First-principles data

Formula; Space group; System; Theory; Maximum phase-matched effective nonlinear coefficient at 1064 nm [pm/V]; Phase-matched figure of merit d_eff²/n³ at 1064 nm [pm²/V²]; Powder d_eff (λ = 1064 nm) [pm/V]; Largest nonlinear optical coefficient d at 1064 nm with all waves polarised in the same direction [pm/V]
triclinic Ca2MgSi3N6; P1; wavelength: 1064; at 1064 nm, PBE carried to HSE06's gap by Miller's rule; 0.00; 0.00; 2.19; 3.35
trigonal RbSn(CO3)F; P3m1; wavelength: 1064; at 1064 nm, PBE carried to HSE06's gap by Miller's rule; 5.78; 5.747; 4.60; 6.44
tetragonal CaBeSiO4; I-4; wavelength: 1064; at 1064 nm, r2SCAN carried to HSE06's gap by Miller's rule; 0.00; 0.00; 0.74; 1.02
LiTlHPO3; C2; wavelength: 1064; at 1064 nm, r2SCAN carried to HSE06's gap by Miller's rule; 2.91; 1.43; 2.21; 3.17
monoclinic Sr2(BH4)I3; Pm; wavelength: 1064; at 1064 nm, LDA carried to HSE06's gap by Miller's rule; 0.00; 0.00; 1.41; 2.05
trigonal RbZnVO4; P31c; wavelength: 1064; at 1064 nm, r2SCAN carried to HSE06's gap by Miller's rule; 0.00; 0.00; 2.76; 4.24
monoclinic Y2(CO3)2(SO4); C2; wavelength: 1064; at 1064 nm, r2SCAN carried to HSE06's gap by Miller's rule; 2.94; 2.13; 2.15; 3.27